Calculated properties

PET-MAD (a learned potential) gives Si migration along the Si⁰–Si¹⁺–O pathway at the Si(111)/SiO₂ interface under -2.0% strain (model A, entry 18, Si–Si distance 2.39 Å, Si–O–Si angle 135°) an E_f (relative to the atom in c-Si) of 3.28 eV and a migration energy barrier of 0.0503 eV.